{"compound": "W migration in bulk Ru", "method": "rev-vdW-DF2", "remark": "the same calculation in r2SCAN missed its lab check", "migration energy of the W–vacancy pair on Ru sites [eV]": 2.39}